{"compound": "SiSn", "space_group": "F-43m", "method": "HSE06+D3(BJ)", "calculated smallest direct gap [eV]": 1.409}
{"compound": "tin silicide SnSi5", "space_group": "P3m1, trigonal", "system": "biaxial ε∥ = -1.2%, (0001) plane", "method": "HSE06", "calculated smallest direct gap [eV]": 1.186}
{"compound": "ZnSiN2", "space_group": "R3m", "system": "-3% biaxial strain in the (0001) plane, other dimensions held", "method": "HSE06@PBE", "calculated smallest direct gap [eV]": 2.353}
{"compound": "silver palladium oxide Ag2PdO2", "space_group": "Immm, orthorhombic", "system": "biaxial ε∥ = +3.6%, (001) plane", "method": "r2SCAN", "calculated smallest direct gap [eV]": 0.993}